Simulation summary

According to r2SCAN, ScIrO4 (space group P2/c) has a bulk modulus B0 of 194 GPa.
According to r2SCAN, La2Pt3Si (space group Pmc2_1) has a V/N of 21.3 A^3/atom.